DFT results

- cubic HfO<sub>2</sub> (111) slab model (space group P-43m, 5 cation layers, no substrate), bare, held to its symmetry: r2SCAN+rVV10 (remark: not checked against measurements; keeps its phase only while its symmetry is held) average bond length in cation layer 1 from the surface with the higher vacuum level 2.168 Å, average bond length in cation layer 2 from the surface with the higher vacuum level 2.161 Å, average bond length in cation layer 3 from the surface with the higher vacuum level 2.164 Å, average bond length in cation layer 4 from the surface with the higher vacuum level 2.163 Å, average bond length in cation layer 5 from the surface with the higher vacuum level 2.170 Å
- gaseous Ta(O)H(OiPr)2, name: hydridodiisopropoxooxotantalum: binary-encounter-Bethe (BEB) theory on Hartree-Fock orbitals with an ωB97M-V threshold (remark: not checked against measurements; Hartree-Fock's electronic state may differ from DFT's) electron-impact TICS at 12 eV 0.312 Å², electron-impact TICS at 15 eV 1.79 Å², electron-impact TICS at 20 eV 6.65 Å², electron-impact TICS at 30 eV 14.4 Å², electron-impact TICS at 50 eV 21.4 Å², electron-impact TICS at 70 eV 23.4 Å²
- (0001)-oriented wurtzite-type Al<sub>0.67</sub>Sc<sub>0.33</sub>N between Ti(0001) electrodes at zero bias, 8 cation planes thick, ordered alloy with zigzag chains of the rarer cation, hcp Ti strained to fit the film, single domain: PBEsol with a finer k-mesh on r2SCAN+rVV10 geometries (remark: the same calculation in r2SCAN+rVV10 missed its lab check; an electrode reconstructed; an interface reacted; includes any change in the interface's bonding) change in electron barrier height on polarisation reversal (pointing away from the electrode minus towards it) -0.23 eV
- amorphous oxide with a metal composition of In:Ga:Zn = 5:1:3, O atom (bonded to 2 In and 2 Zn at 1.89 to 2.30 Å), defect-free, quenched sample 1: r2SCAN (remark: such values missed their lab check; a learned potential made the glass) ¹⁷O quadrupole coupling C_Q (eQV_zz/h) -2.31 MHz, electric field gradient asymmetry parameter 0.87
- InGaZnO<sub>4</sub> in a low-density amorphous state at 4.75 g/cm³, O atom (bonded to 1 In, 1 Ga and 1 Zn; to 2 In, 1 Ga and 1 Zn without the defect; 3.53 Å from the defect) at an O vacancy holding two H (charge 0; as two H on metals; the missing O was bonded to 2 In and 1 Zn; nearest metals In at 2.1 Å, In at 2.5 Å, Zn at 2.5 Å, Zn at 2.6 Å and Zn at 3.7 Å): r2SCAN (remark: not checked against measurements; a learned potential made the glass; with the core hole its sign may differ) initial-state contribution to the O 1s binding energy shift from the average over O atoms in the defect-free film -0.06 eV, initial-state contribution to the O 1s binding energy shift, referenced to the same atom with no defect present -0.09 eV
- OH-terminated α-cristobalite SiO<sub>2</sub>(101), 4.9 single SiOH/nm², reaction O-H* + HfCp(NMe2)3 → O-Hf(C5H5)(NMe2)2* + HNMe2 (first ligand exchange), 1.63 nm² cell: HSE06-D3(BJ)//r2SCAN+rVV10 (remark: not checked against measurements) reactant adsorption energy (negative if bound) -1.16 eV, energy change on going from the separated reactants to the separated products -1.67 eV, reaction energy ΔE, separated reactants → separated products, at the most favorable site found -1.89 eV, reaction energy from separated reactants to adsorbed products, before desorption -2.25 eV, desorption energy of the gaseous product 0.58 eV
- amorphous Al2O3 with 7.2 OH per nm², bis(tert-butylimido)bis(dimethylamido)molybdenum adsorbed on a full inhibitor layer of (dimethylamino)trimethylsilane (bound by SiMe3(NMe2) + H* → SiC3H9* + C2H7N; 2.7 per nm²), less one molecule per cell,, 1.11 nm² cell: optB88-vdW//r2SCAN+rVV10 (remark: not checked against measurements; crowded by its periodic images; one patch of a glass that a learned potential made; the slab has a lower form) molecular E<sub>ads</sub>, negative for exothermic adsorption -1.51 eV
- the reaction Ru(C2H5)Cp(CO)* → RuCp(CO)* + C2H5* on Ru(10-11): harmonic transition-state theory on rev-vdW-DF2 (remark: this method missed its lab check on barriers; the barrier may be far too high, as the path may not begin at the reactant's lowest pose; the path may not begin at the reactant's pose) log₁₀(k_−1/s⁻¹), reverse step, per site with θ = 1 for each reacting adsorbate, T = 300 °C 0.7
- the gas-phase addition MoO2Cl2 + NH3 → Mo(NH2O)(OH)Cl2: ωB97X-D3(BJ) Hirshfeld partial charge on the Mo atom of the first reactant 0.89 e, R_H–N (reacting bond in reactant 2) 1.01 Å, MBO(H–N) for the reacting bond in the second reactant 1.00
- entrance-channel complex of the gas-phase MoOCl<sub>4</sub> + SiF(OSiH<sub>3</sub>)<sub>3</sub> → MoOCl<sub>3</sub>F + SiCl(OSiH<sub>3</sub>)<sub>3</sub> reaction, singlet; second reactant: a molecular model of a fluoride; surface modeled: silica: ωB97M-V//ωB97X-D3(BJ) (remark: not checked against measurements) relative enthalpy at 298 K (vs. separated reactants) -47.7 kJ/mol
- Te-substituted Pca2₁ HfO<sub>2</sub>, 3.12% of cation sites, stress-free, one quasi-random Hf31TeO64 cell, uniform polarization reversal through the tetragonal structure: r2SCAN+rVV10 (remark: this method missed its lab check; real films switch at far lower fields) ideal coercive field from the steepest point of the switching energy profile, forward 23.1 MV/cm, intrinsic E<sub>c</sub> from the steepest slope of the path (backward) 23.1 MV/cm
- wurtzite gallium nitride, Mn<sub>Ga</sub> center, charge -1, spin 5/2, about C3v symmetry, nucleus: Mn with 4 N at 2.07 to 2.08 Å, part of the defect and with the most spin: HSE06 spin-up minus spin-down electron count in the atom's Voronoi cell 4.565 electrons, s-projected spin magnetization within the atom's PAW sphere 0.028 electrons, net p-electron spin within the atom's projector augmented-wave sphere 0.072 electrons, d contribution to the site's PAW-sphere spin magnetisation 4.302 electrons